adsorbate-free Si(001)-(2×1) strained biaxially by +3.0% in the surface plane, reaction AsH3(g) → AsH2* + H* (dissociative adsorption) at the two atoms of one dimer (bare Si and bare Si), 2.51 nm² supercell; transition-state theory on RPBE//r2SCAN+rVV10 (remark: r2SCAN+rVV10 missed its lab check on barriers); log10 of the surface reaction rate constant in s⁻¹, starting from the adsorbed state, at 800 °C 10.7; log10 of the surface reaction rate constant in s⁻¹, starting from the adsorbed state, at 1000 °C 11.0
a-SiO₂ with 4.1 OH/nm², reaction O-H* + SiH2I2 → O-SiH2I* + HI (first ligand exchange), 1.45 nm² supercell; transition-state theory on HSE06-D3(BJ)//r2SCAN+rVV10 (remark: r2SCAN+rVV10 missed its lab check on barriers; one patch of a glass that a learned potential made); log10 of the surface reaction rate constant in s⁻¹, starting from the adsorbed state, at 400 °C 3.9
H-terminated Si(001)-(2×1), reaction H* + H* → H2(g) (recombinative desorption) at the two atoms of one dimer (Ge-H and Ge-H), 2.36 nm² supercell; transition-state theory on rev-vdW-DF2//r2SCAN+rVV10 (remark: r2SCAN+rVV10 missed its lab check on barriers); log10 of the rate constant in s⁻¹ at 400 °C -1.0; log10 of the rate constant in s⁻¹ at 600 °C 2.4; log10 of the rate constant in s⁻¹ at 800 °C 4.5; log10 of the rate constant in s⁻¹ at 1000 °C 6.0